Simulation summary

With the learned potential PET-MAD (on structures that it relaxed and DFT didn't), we obtain for BeNaH3 (P212121, No. 19) (ion: Na, by: vacancy) a migration barrier for Na by vacancies, by a learned potential of 0.30 eV and a migration barrier for Na by vacancies in all three directions, by a learned potential of 0.37 eV. Calculations on La3Na5O7 (I-4m2, No. 119) (ion: Na, by: vacancy) with the learned potential PET-MAD (on structures that it relaxed and DFT didn't) yield a migration barrier for Na by vacancies, by a learned potential of 0.71 eV and a migration barrier for Na by vacancies in all three directions, by a learned potential of 1.40 eV. Calculations on NaAgO2 (C2/m) (ion: Na, by: vacancy) with the learned potential PET-MAD (on structures that it relaxed and DFT didn't) yield a migration barrier for Na by vacancies, by a learned potential of 0.26 eV and a migration barrier for Na by vacancies in all three directions, by a learned potential of 2.78 eV. Calculations on NbNaO2 (P63/mmc, No. 194) (ion: Na, by: vacancy) with the learned potential PET-MAD (on structures that the potential relaxed and DFT didn't) yield a migration barrier for Na by vacancies, by a learned potential of 0.92 eV. Calculations on Na5TlS4 (Pmn21) (ion: Na, by: vacancy) with the learned potential PET-MAD (on structures that it relaxed and DFT didn't) yield a migration barrier for Na by vacancies, by a learned potential of 0.17 eV and a migration barrier for Na by vacancies in all three directions, by a learned potential of 0.29 eV.